## B-for-Si substitution in the near-interface region of SiO2 on polar-oriented 4H-SiC, 1.5 Å into the amorphous SiO2 from interface 2, the C face, (000-1), of 4H-SiC against SiO2, at a site bonded to 1 C + 3 O
TASK results
remark: one site in one model; the same calculation in HSE06 missed its lab check
effective correlation energy U (charge 0): 1.48 eV

## Ga substituting for Si near the a-SiO2/a-InGaZnO4 interface, interface 2, depth 5.7 Å into a-SiO2, 4 oxygen neighbors
DFT-r2SCAN results
remark: one site in one model; involves a charge at which the stack's own anions bond to each other; the same calculation in HSE06 missed its lab check
effective correlation energy U (charge 0): -0.10 eV

## an O vacancy near the interface of amorphous Al2O3 on SnO(001), 3.8 Å into the amorphous Al2O3 from interface 2, at a site bonded to 3 Al
HISS results
remark: one site in one model; a nearby site is lower; a lower state of another sort isn't counted; not converged with the cell's size; a lower structure may be missing; the same calculation in HSE06 missed its lab check
effective correlation energy U (charge +1): 0.77 eV

## interstitial O in amorphous InGaZnO4 of low density (5.24 g/cm³), at a site where it rests at charge 0 as a peroxide ion, with O bonded to Zn at 1.96 Å, Zn at 2.10 Å, In at 2.23 Å, and O bonded to Zn at 2.01 Å, In at 2.32 Å
DFT-r2SCAN results
remark: a learned potential made the glass; not checked against measurements, and a related check on crystals missed; a single hole may be bound too weakly; one site in one model; a lower form exists
effective correlation energy U: -0.52 eV

## V_Ge near the GeO2/Ge(001) interface, 0.1 Å deep in the a-GeO2 layer measured from interface 2, bonded to 1 Ge and 3 O
TASK results
remark: one site in one model; includes a wider rearrangement of the stack; the carrier is trapped on other atoms nearby; not converged with the cell's size; the same calculation in HSE06 missed its lab check
effective correlation energy U (charge +1): -0.96 eV

## nitrogen incorporated in place of oxygen in an amorphous oxide of In, Ga and Zn in the atomic ratio 5:1:3, per-site values, averaged
DD-PBE0 results
remark: a learned potential made the glass; not checked against measurements, and a related check on crystals missed; a single hole may be bound too weakly
effective correlation energy U: -0.02 eV

## V_As close to the interface of Al2O3 and As-terminated In0.5Ga0.5As(001), 3.8 Å deep in In0.5Ga0.5As, measured from interface 1 (upper As-terminated (001) face of In0.5Ga0.5As against Al2O3), 2 Ga + 2 In neighbours
DFT-r2SCAN results
remark: one site in one model; includes a wider rearrangement of the stack; not converged with the cell's size; the same calculation in HSE06 missed its lab check
effective correlation energy U (charge 0): -0.16 eV
effective correlation energy U (charge -1): 0.36 eV

## N on O's site near the interface of amorphous Al2O3 on amorphous InGaZn4O7, 5.2 Å into the amorphous Al2O3 from interface 1, at a site bonded to 3 Al
HISS results
remark: one site in one model; the same calculation in HSE06 missed its lab check
effective correlation energy U (charge 0): 0.00 eV